Calculated properties

[GGA-PBEsol] ScIrSi3 [#107], (100) surface, film 8.1 angstroms in thickness: mean distance to the nearest neighbour = 2.413 Å, distance between the film's outermost nuclei = 6.406 Å, shortest distance between two atoms = 2.257 Å
[GGA-PBEsol] TaNbC [P3m1], (11-20) surface, 6.2 Å film: mean distance to the nearest neighbour = 2.103 Å, distance between the film's outermost nuclei = 4.538 Å, shortest distance between two atoms = 2.071 Å
[GGA-PBEsol] PNbS4 [#82], (100) surface, film 8.4 angstroms in thickness (remark: doubtful: the cells may differ in a second way, such as a distortion that only some of them made, so their differences needn't come from the stated change): mean distance to the nearest neighbour = 2.149 Å, distance between the film's outermost nuclei = 7.674 Å, shortest distance between two atoms = 1.923 Å
[PBE+D3(BJ)] MoReS2Se2 [#8], ultrathin sheet, 2 monolayers: mean distance to the nearest neighbour = 2.427 Å, height between the outermost atoms = 9.611 Å, mean spacing of the layers = 6.182 Å
[GGA-PBE] ordered Ta0.25Nb0.75 [#225], (110) surface, film 11.7 angstroms in thickness: mean distance to the nearest neighbour = 2.798 Å, distance between the film's outermost nuclei = 9.185 Å, shortest distance between two atoms = 2.772 Å
[GGA-PBE] gamma-TiCu, (101) surface, film 11.1 angstroms in thickness: mean distance to the nearest neighbour = 2.583 Å, distance between the film's outermost nuclei = 10.09 Å, shortest distance between two atoms = 2.491 Å
[GGA-PBEsol] YTlBr4 [#65], (010) surface, film 20.9 angstroms in thickness: mean distance to the nearest neighbour = 2.834 Å, distance between the film's outermost nuclei = 19.47 Å, shortest distance between two atoms = 2.716 Å
[PBE+D3(BJ)] α-GaGeTe, ultrathin sheet, 1 ML: mean distance to the nearest neighbour = 2.521 Å, height between the outermost atoms = 8.261 Å, lattice constant a = 4.066 Å
[GGA-PBE] PdNiSi2 [#11], (010) surface, film 3.4 angstroms in thickness: mean distance to the nearest neighbour = 2.229 Å, distance between the film's outermost nuclei = 1.510 Å, shortest distance between two atoms = 2.187 Å
[GGA-PBEsol] VW2Si6 [#71], (001) surface, film 14.3 angstroms in thickness: mean distance to the nearest neighbour = 2.547 Å, distance between the film's outermost nuclei = 12.56 Å, shortest distance between two atoms = 2.502 Å
[GGA-PBE] Hf3Sb [#194], (0001) surface, film 7.7 angstroms in thickness: mean distance to the nearest neighbour = 3.054 Å, distance between the film's outermost nuclei = 5.562 Å, shortest distance between two atoms = 3.034 Å
[GGA-PBEsol] Ti4CoAlN2 [#187], (11-20) surface, film 4.4 angstroms in thickness: mean distance to the nearest neighbour = 2.114 Å, distance between the film's outermost nuclei = 2.892 Å, shortest distance between two atoms = 1.922 Å
[GGA-PBE] face-centered cubic Zr, (001) surface, film 11.3 angstroms in thickness: mean distance to the nearest neighbour = 3.104 Å, distance between the film's outermost nuclei = 8.790 Å, shortest distance between two atoms = 3.079 Å
[DFT-LDA] NiAs-type SnCu, (10-10) surface, film 14.1 angstroms in thickness: mean distance to the nearest neighbour = 2.541 Å, distance between the film's outermost nuclei = 12.59 Å, shortest distance between two atoms = 2.446 Å
[GGA-PBEsol] HfZrO4 [I-4m2], (100) surface, 6.0 Å film: mean distance to the nearest neighbour = 1.982 Å, distance between the film's outermost nuclei = 4.832 Å, shortest distance between two atoms = 1.904 Å
[GGA-PBEsol] NaPb3 [#221], (111) surface, film 11.2 angstroms in thickness: mean distance to the nearest neighbour = 3.292 Å, distance between the film's outermost nuclei = 8.834 Å, shortest distance between two atoms = 3.246 Å
[GGA-PBE] anti-rutile Ti2N, (100) surface, film 9.9 angstroms in thickness: mean distance to the nearest neighbour = 2.055 Å, distance between the film's outermost nuclei = 8.880 Å, shortest distance between two atoms = 1.978 Å
[GGA-PBEsol] ZrLiSiAs [#129], (100) surface, film 3.6 angstroms in thickness: mean distance to the nearest neighbour = 2.493 Å, distance between the film's outermost nuclei = 2.829 Å, shortest distance between two atoms = 2.443 Å
[GGA-PBEsol] CoPtCu [#156], (11-20) surface, film 5.3 angstroms in thickness: mean distance to the nearest neighbour = 2.404 Å, distance between the film's outermost nuclei = 4.014 Å, shortest distance between two atoms = 2.313 Å
[GGA-PBE] PbSn4Se5 [#139], (100) surface, film 6.5 angstroms in thickness: mean distance to the nearest neighbour = 2.856 Å, distance between the film's outermost nuclei = 4.213 Å, shortest distance between two atoms = 2.699 Å
[GGA-PBE] B2 RuTi [#221], (110) surface, film 8.7 angstroms in thickness: mean distance to the nearest neighbour = 2.601 Å, distance between the film's outermost nuclei = 6.511 Å, shortest distance between two atoms = 2.540 Å
[GGA-PBEsol] ZrSiC2 [#186], (10-10) surface, film 14.3 angstroms in thickness: mean distance to the nearest neighbour = 1.941 Å, distance between the film's outermost nuclei = 13.94 Å, shortest distance between two atoms = 1.788 Å
[GGA-PBEsol] HfTiGe2Si2 [F222], (110) surface, 8.6 Å film: mean distance to the nearest neighbour = 2.551 Å, distance between the film's outermost nuclei = 7.840 Å, shortest distance between two atoms = 2.431 Å
[GGA-PBE] ordered Ge0.5Si0.5O2 [#14], (001) surface, film 4.7 angstroms in thickness: mean distance to the nearest neighbour = 1.739 Å, distance between the film's outermost nuclei = 3.888 Å, shortest distance between two atoms = 1.682 Å
[GGA-PBEsol] Hf2NbN3 [#63], (001) surface, film 6.7 angstroms in thickness: mean distance to the nearest neighbour = 2.147 Å, distance between the film's outermost nuclei = 4.673 Å, shortest distance between two atoms = 2.003 Å
[GGA-PBE] Ru3Rh4 [#12], (100) surface, film 8.9 angstroms in thickness: mean distance to the nearest neighbour = 2.606 Å, distance between the film's outermost nuclei = 7.937 Å, shortest distance between two atoms = 2.543 Å
[GGA-PBE] hcp Pt, (10-10) surface, film 7.2 angstroms in thickness: mean distance to the nearest neighbour = 2.755 Å, distance between the film's outermost nuclei = 4.803 Å, shortest distance between two atoms = 2.755 Å
[GGA-PBEsol] WMn [#65], (010) surface, film 10.7 angstroms in thickness: mean distance to the nearest neighbour = 2.543 Å, distance between the film's outermost nuclei = 8.570 Å, shortest distance between two atoms = 2.529 Å
[GGA-PBE] Cs2O [R-3m], (11-20) surface, 6.4 Å film: mean distance to the nearest neighbour = 2.641 Å, distance between the film's outermost nuclei = 4.471 Å, shortest distance between two atoms = 2.545 Å
[GGA-PBE] Ta2NbC3 [#71], (001) surface, film 9.5 angstroms in thickness: mean distance to the nearest neighbour = 2.174 Å, distance between the film's outermost nuclei = 7.955 Å, shortest distance between two atoms = 2.100 Å
[GGA-PBEsol] ReRu [#166], (10-10) surface, film 6.3 angstroms in thickness: mean distance to the nearest neighbour = 2.581 Å, distance between the film's outermost nuclei = 5.178 Å, shortest distance between two atoms = 2.556 Å
[GGA-PBE] NiIn2 [I4/mcm], (101) surface, 4.2 Å film: mean distance to the nearest neighbour = 2.637 Å, distance between the film's outermost nuclei = 2.445 Å, shortest distance between two atoms = 2.557 Å